Simulation summary

Within GGA-PBEsol, a (100)-oriented surface of Pt₅Rh (Cmmm) (3.9 Å film) is found to have a vacuum work function of 5.77 eV. TiNi8 (I4/mmm) was studied in PBEsol+SOC, where its D(E) averaged from about 0.2 eV below to about 0.2 eV above EF equals 1.241 states/eV per atom, its largest atomic spin magnetic moment equals 0.300 μ_B and its highest atom-resolved orbital moment mL in absolute value equals 0.022 μ_B. Within r²SCAN, Ga substituting for V in YVO4 (I41/amd) (1 in 8) is found to have a substitution energy of 7.96 eV. B substituting for Te in Nb5Te4 (I4/m) (1 in 12) was studied in r²SCAN, where its substitution energy equals 1.16 eV. Within GGA-PBEsol, a substitutional P impurity at the Te site (P_Te) (next to 5 Mn) in AlMn₃Te₆ (P1) (1 in 18) is found to have a unit cell dimension a of 3.873 Å, a unit-cell edge length b of 6.760 Å, a unit-cell edge length c of 9.644 Å, an average distance from the dopant site to its 5 nearest neighbors of 2.383 Å and a volumetric strain based on volume per atom of -3.339 %. The (001) surface of Y3AlSe2 (Immm) (12.7 Å film) was studied in r²SCAN, where its D(E) averaged from about 0.2 eV below to about 0.2 eV above EF equals 0.179 states/eV per atom. A (110)-oriented surface of Fe₄Ge (I4/m) (8.7 Å film) was studied in HSE (remark: doubtful), where its vacuum work function equals 3.78 eV. MoSnPtS₆ (P312) was studied in HLE17 (remark: doubtful: the gap is so narrow that the bands may be inverted), where its electron effective mass m* equals 0.88 m0. A (100)-oriented surface of IrZrBa (P4/nmm) (11.7 Å film) was studied in HSE, where its vacuum work function equals 2.69 eV. A (100) film of YZrAs (about 8 Å thick (on the ordered crystal's own axes)) was studied in GGA-PBEsol, where its D(E) averaged from about 0.2 eV below to about 0.2 eV above EF equals 1.213 states/eV per atom. CuPd₂Ca₂Ge₃ (Pm) was studied in r²SCAN, where its D(E) averaged from about 0.4 eV below to about 0.4 eV above EF equals 0.511 states/eV per atom. A (100)-oriented surface of Ag₃Hf (P4/nmm) (6.4 Å film) was studied in HSE, where its calculated energy gap equals 0.00 eV. A (110)-oriented surface of GaZn₂Au (P4/mmm) (4.9 Å film) was studied in r²SCAN, where its average nearest-neighbor distance ⟨dNN⟩ equals 2.574 Å, its slab thickness between the outermost nuclei equals 2.733 Å and its minimum nearest-neighbour distance equals 2.555 Å. MnCo2Ni4Pt (Fmm2) was studied in MGGAC, where its D(E) averaged from about 0.4 eV below to about 0.4 eV above EF equals 0.683 states/eV per atom, its spin polarization near the Fermi level equals -56.56 % and its largest atomic spin magnetic moment equals 3.765 μ_B. A (100)-oriented surface of Pt₃Co₈ (C2/m) (3.9 Å film) was studied in r²SCAN, where its D(E) averaged from about 0.2 eV below to about 0.2 eV above EF equals 0.857 states/eV per atom, its spin polarization near the Fermi level equals -62.78 % and its largest atomic spin magnetic moment equals 2.164 μ_B. Within HSE12s, a (101)-oriented surface of Zn₄Au₅Ge (P4/mmm) (6.3 Å film) (remark: doubtful: it includes the strain energy of another functional's geometry) is found to have a specific surface energy of 0.82 J m⁻². The (10-10) surface of La3ZnIn2 (P-3m1) (4.7 Å film) was studied in GGA-PBEsol, where its vacuum work function equals 2.97 eV. A substitutional Te impurity at the Se site (Te_Se) in copper selenate (C2/c) (1 in 6) was studied in GGA-PBEsol, where its net magnetic moment of the simulation cell (spin only) equals 6 μ_B and its largest atomic spin magnetic moment equals 0.612 μ_B. Within MEAM (force field), AlFe₂ (P3̄m1) (remark: without LO-TO splitting) is found to have a maximum zone-center phonon frequency (no LO-TO splitting) of 367 cm^-1. CdCu₂GeTe₄ (I4̄2m) was studied in HSE, where its calculated gap between the highest occupied and lowest unoccupied levels equals 0.686 eV. Cu substituting for Mo in 2H-MoS2 (P63/mmc) (25% Cu) was studied in r2SCAN+D3(BJ), where its unit cell dimension a equals 3.190 Å, its unit-cell edge length c equals 12.14 Å, its average distance from the dopant site to its 6 nearest neighbors equals 2.298 Å and its volumetric strain based on volume per atom equals -0.357 %. CrCo3 (I4/mmm) was studied in GGA-PBEsol (remark: doubtful), where its atomic volume equals 10.3 Å^3/atom. The (110) surface of rock-salt SrS (Fm-3m) (8.4 Å film) was studied in MS2, where its E_vac − E_CBM equals 1.65 eV. Within HISS, a (100)-oriented surface of PdBaSi₃ (I4mm) (4.4 Å film) (remark: doubtful: it includes the strain energy of another functional's geometry) is found to have a specific surface energy of 0.84 J m⁻². A (110)-oriented surface of Zn₂HfMg (Fm3̄m) (6.9 Å film) was studied in HSE (remark: doubtful: it includes the strain energy of another functional's geometry), where its specific surface energy equals 1.34 J m⁻². A (100)-oriented surface of Ag₂NaAsO₄ (I4̄2m) (4.9 Å film) was studied in GGA-PBEsol, where its ionisation energy equals 4.81 eV. A substitutional Mo impurity at the Pt site (Mo_Pt) in L12 AgPt₃ (1 in 24) was studied in rev-vdW-DF2 (remark: doubtful: it includes the strain energy of another functional's geometry), where its substitution energy equals -0.33 eV. ordered AlAs₀.₅Sb₀.₅ (Fdd2) was studied in r²SCAN (remark: doubtful), where its electron effective mass m* equals 0.33 m0. A substitutional Ca atom (Ca_Au) in face-centered cubic gold (6.25% Ca) was studied in HSE, where its D(E) averaged from about 0.4 eV below to about 0.4 eV above EF equals 0.251 states/eV per atom. Within HSE12, the (010) surface of BaTeI (Immm) (13.0 Å film) is found to have an E_vac − E_CBM of 2.96 eV. ordered BaIn₀.₂₅Ga₀.₇₅Bi (P3m1) was studied in GGA-PBEsol, where its formation energy from the elements equals -0.63 eV/atom. SnSc₃N₂ (P6₃/mmc) was studied in DFT-LDA, where its D(E) averaged from about 0.4 eV below to about 0.4 eV above EF equals 0.262 states/eV per atom.